| Compound | Space group | System | Functional | Remark | Result | experiment |
|---|---|---|---|---|---|---|
| PtSSe | - | two-dimensional crystal | GGA-PBE | - | calculated band gap 1.49 eV | - |
| Zr3S | R-3c | - | r²SCAN | - | calculated band gap 0.00 eV | - |
| GaAl2N3 | P3m1 | +0.75% biaxial strain in the (10-10) plane | GGA-PBEsol | - | lattice constant c 7.708 Å; density 4.212 g/cm³; mean distance to the nearest neighbour 1.908 Å; shortest distance from N to its first shell of neighbours 1.897 Å; longest distance from N to its first shell of neighbours 1.965 Å; strain normal to the (10-10) plane -0.466 % | - |
| MnFe$_{5}$Ni$_{6}$ | P4/mmm | (001) in-plane biaxial strain of -2% | MEAM (force field) | - | energy relative to the unstrained cell 9.958 meV/atom; mean in-plane stress, positive in tension -7.179 GPa | - |
| Fe$_{2}$Pt | P-3m1 | - | LDA (VWN) | - | net magnetic moment 1.89 μB/atom | - |
| IrCuAl$_{2}$ | P4/mmm | at p = 8 GPa | GGA-PBEsol | - | change in volume -3.950 % | - |
| trigonal K$_{3}$NaCr$_{2}$O$_{8}$ | - | +2% biaxial strain in (10-10), no Poisson relaxation | GGA-PBEsol | doubtful | mean electron effective mass 5.02 m_e | - |
| In$_{2}$NAs | P-4m2 | - | PW91 | - | volume 22.0 Å³/atom | - |
| TiTaSiGe | Pmmm | - | WC | - | density of states within about 0.2 eV of the Fermi level 0.530 states/eV per atom | - |
| SnCN$_{2}$H$_{5}$Cl$_{3}$ | Amm2 | - | PBE+D3 | - | volume 16.4 Å³/atom | - |
| In$_{2}$GaP$_{3}$ | I-4m2 | - | GGA-PBEsol | - | formation energy -0.25 eV/atom | - |
| h-BN-type MgO | - | (11-20) in-plane biaxial strain of -0.8% | GGA-PBE | - | lattice constant a 3.504 Å; lattice constant c 4.197 Å; density 2.975 g/cm³; mean distance to the nearest neighbour 2.030 Å; shortest distance from Mg to its first shell of neighbours 2.030 Å; longest distance from Mg to its first shell of neighbours 2.098 Å | unstrained MgO (periclase, Fm-3m): density = 3583 kg/m³ |